Q: What does r2SCAN meta-GGA give for the (100) surface of LaPtGa2Al4 (P4/mmm) (ending in Ga2Al2 over LaPtAl2)?
A: The work function is 4.74 eV.